F-terminated Si(100)-(2×1) (one F per dimer atom), surface Si atom (bonded to F and 2 Si, and to C of the adsorbate; 1.4 Å below the adsorbate-free surface's top heavy atom) beside reacted pyridine (inserted into a surface Si-Si bond), 0.85 nm⁻² coverage / r2SCAN+rVV10 (remark: other products may be lower) / r(Si-F) 1.61 angstrom / smallest bonded Si–Si distance 2.34 angstrom / longest Si–Si bond 2.37 angstrom / Si–C bond length to the adsorbate 1.96 angstrom